Computed values

Calculations on a (110) surface slab of MgZr2Pt (thickness ≈ 12 Å, In substituted for the outermost Mg) with HSE yield a calculated band gap Eg of 0.00 eV.